Simulation summary

K₂CAs₂ [C2/m] was studied in HSE06, where its ρ equals 2.475 g/cm^3, its mean nearest-neighbour distance equals 2.273 Å, its unit-cell edge length a equals 7.082 Å, its unit-cell edge length b equals 6.919 Å, its c-axis length equals 6.899 Å and its conventional-cell β equals 107.7 degrees. Within PBEsol, K2ScTlI6 [R3] is found to have a ρ of 4.215 g/cm^3, a mean nearest-neighbour distance of 3.039 Å, a unit-cell edge length a of 8.406 Å, a c-axis length of 42.06 Å and an average I-site bond length (first coordination sphere) of 2.877 Å. Within PBEsol, GdAgOTe [P4/nmm] is found to have a ρ of 8.503 g/cm^3, a mean nearest-neighbour distance of 2.576 Å, a unit-cell edge length a of 4.037 Å, a c-axis length of 9.793 Å and an average of the 4 shortest interatomic distances from the Te site of 2.866 Å. Within r²SCAN, Sn₂GePb [P6̄m2] is found to have a ρ of 6.405 g/cm^3, a mean nearest-neighbour distance of 2.723 Å, a unit-cell edge length a of 4.535 Å, a c-axis length of 15.06 Å and an average of the 4 shortest interatomic distances from the Pb site of 2.885 Å. Ba2ZnSeO6 [Fm-3m] (-1.2% uniaxial strain along [001]) was studied in r²SCAN, where its ρ equals 6.742 g/cm^3, its mean nearest-neighbour distance equals 2.060 Å, its minimum first-shell distance around O equals 1.835 Å, its longest O bond length in the first coordination shell equals 1.846 Å and its average strain perpendicular to the loading direction equals 0.547 %. Sc₆CuTeSe [P6̄2m] was studied in r²SCAN, where its ρ equals 4.764 g/cm^3, its mean nearest-neighbour distance equals 2.808 Å, its unit-cell edge length a equals 7.636 Å and its c-axis length equals 7.452 Å. VCrFe4 [F-43m] was studied in r²SCAN (remark: doubtful), where its ρ equals 6.990 g/cm^3, its mean nearest-neighbour distance equals 2.521 Å, its unit-cell edge length a equals 6.769 Å and its average of the 16 shortest interatomic distances from the Cr site equals 2.836 Å. Within PBEsol, Cs₄CrGeBr₁₂ [R3̄m] is found to have a ρ of 4.533 g/cm^3, a mean nearest-neighbour distance of 2.751 Å, a unit-cell edge length a of 7.475 Å, a c-axis length of 36.68 Å and an average of the 6 shortest interatomic distances from the Ge site of 2.493 Å. Within r²SCAN, Sc₂ZnAl [P4/mmm] is found to have a ρ of 4.013 g/cm^3, a mean nearest-neighbour distance of 2.888 Å, a unit-cell edge length a of 3.333 Å, a c-axis length of 6.790 Å and an average of the 12 shortest interatomic distances from the Sc site of 3.043 Å. TaV₂C₂ [P6₃/mmc] was studied in PBEsol, where its ρ equals 8.976 g/cm^3, its mean nearest-neighbour distance equals 2.053 Å, its unit-cell edge length a equals 3.047 Å, its c-axis length equals 14.12 Å and its average of the 3 shortest interatomic distances from the V site equals 2.010 Å. Within r²SCAN, WTa₅Ti₂ [P4̄m2] is found to have a ρ of 13.92 g/cm^3, a mean nearest-neighbour distance of 2.678 Å, a unit-cell edge length a of 5.214 Å, a c-axis length of 5.197 Å and an average of the 12 shortest interatomic distances from the Ti site of 2.912 Å. Within rVV10, NiTeBr [R3m] is found to have a ρ of 6.239 g/cm^3, a mean nearest-neighbour distance of 2.588 Å, a unit-cell edge length a of 3.670 Å, a c-axis length of 18.23 Å and an average of the 6 shortest interatomic distances from the Ni site of 2.589 Å. Within r2SCAN+D3(BJ), As8S9 [R-3m] is found to have a ρ of 4.202 g/cm^3, a mean nearest-neighbour distance of 2.514 Å, a unit-cell edge length a of 3.603 Å, a c-axis length of 93.65 Å and an average As-site bond length (first coordination sphere) of 2.562 Å. As measured, As8S9 (alacranite, P2/c) has a density of 3.43 g/cm³ (directly measured). Within r²SCAN, BaCoC2O6 [R-3m] (spins alternating (10-10) planes) is found to have a ρ of 4.299 g/cm^3 and a mean nearest-neighbour distance of 1.525 Å. Within r²SCAN, Au₂ZnGa₃ [P4₂/mcm] is found to have a ρ of 9.901 g/cm^3, a mean nearest-neighbour distance of 2.631 Å, a unit-cell edge length a of 5.999 Å and a c-axis length of 6.231 Å. Within r²SCAN, SrLuCuS2Se [Cmcm] is found to have a ρ of 5.791 g/cm^3, a mean nearest-neighbour distance of 2.527 Å, a unit-cell edge length a of 3.932 Å, a unit-cell edge length b of 13.26 Å, a c-axis length of 10.32 Å and an average of the 6 shortest interatomic distances from the Lu site of 2.741 Å. VNb₂Mn₃ [I4/mmm] was studied in r²SCAN, where its ρ equals 8.311 g/cm^3, its mean nearest-neighbour distance equals 2.575 Å, its unit-cell edge length a equals 4.227 Å, its c-axis length equals 17.96 Å and its average of the 8 shortest interatomic distances from the V site equals 2.575 Å. Sn₂Cd₄Se₃Te₃ [Cm] was studied in HSE06, where its ρ equals 5.479 g/cm^3, its mean nearest-neighbour distance equals 2.764 Å, its unit-cell edge length a equals 7.455 Å, its unit-cell edge length b equals 13.33 Å, its c-axis length equals 8.794 Å and its conventional-cell β equals 115.0 degrees. Within r2SCAN+D3(BJ), SnMo₂S₈ [P3̄m1] is found to have a ρ of 3.350 g/cm^3, a mean nearest-neighbour distance of 2.208 Å, a unit-cell edge length a of 7.091 Å, a c-axis length of 6.455 Å and an average of the 6 shortest interatomic distances from the Sn site of 2.564 Å. Nb₃Au [Pm3̄n] ([001] axis strained uniaxially by +0.75%) was studied in r²SCAN, where its ρ equals 11.10 g/cm^3, its mean nearest-neighbour distance equals 2.681 Å, its minimum first-shell distance around Au equals 2.911 Å, its longest Au bond length in the first coordination shell equals 2.929 Å and its average strain perpendicular to the loading direction equals -0.183 %. MgAgAlSe₃ [Cm] (Cm ordering, 57% unlike pairs) was studied in HSE06, where its ρ equals 4.286 g/cm^3, its mean nearest-neighbour distance equals 2.430 Å, its unit-cell edge length a equals 7.129 Å, its unit-cell edge length b equals 12.53 Å, its c-axis length equals 7.217 Å and its conventional-cell β equals 107.8 degrees. Sr₂CaCoS₆ [P2₁/c] (spins antiparallel between neighbouring (001) planes) was studied in r²SCAN, where its ρ equals 3.498 g/cm^3 and its mean nearest-neighbour distance equals 2.471 Å. Within r²SCAN, Zr₃TaSb₂As₂ [P6̄m2] is found to have a ρ of 8.100 g/cm^3, a mean nearest-neighbour distance of 2.719 Å, a unit-cell edge length a of 3.924 Å, a c-axis length of 26.08 Å and an average of the 6 shortest interatomic distances from the Ta site of 2.732 Å. HfPd₆Ag [Cmmm] (ordered variant in Cmmm) was studied in r²SCAN, where its ρ equals 12.24 g/cm^3, its mean nearest-neighbour distance equals 2.774 Å, its unit-cell edge length a equals 5.626 Å, its unit-cell edge length b equals 16.83 Å and its c-axis length equals 7.954 Å.